{"formula": "Ba3Ga4O9", "sg": "P-1", "case": "(001) surface, ending in Ga over 3 O, Ba and BaGaO", "xc": "r2SCAN meta-GGA", "change in distance of the outermost Ga atoms from the slab midplane on relaxation [Å]": -0.36}
{"formula": "ScMnAsO(100) slab", "sg": "P4/nmm", "case": "top layer ScMnAsO, then ScMnAsO", "xc": "r2SCAN meta-GGA", "change in distance of the outermost Sc atoms from the slab midplane on relaxation [Å]": -0.43, "change in distance of the outermost Mn atoms from the slab midplane on relaxation [Å]": 0.28, "change in distance of the outermost As atoms from the slab midplane on relaxation [Å]": 0.21, "change in distance of the outermost O atoms from the slab midplane on relaxation [Å]": -0.24}
{"formula": "BaMn2O(PO4)2(10-1) slab", "sg": "C2", "case": "top layer O, then O and O", "xc": "r2SCAN+U", "change in distance of the outermost O atoms from the slab midplane on relaxation [Å]": -0.41}
{"formula": "LuNi2Si2(101) slab", "sg": "I4/mmm", "case": "top layer a half layer of Lu, then Ni", "xc": "r2SCAN meta-GGA", "change in distance of the outermost Lu atoms from the slab midplane on relaxation [Å]": -0.30}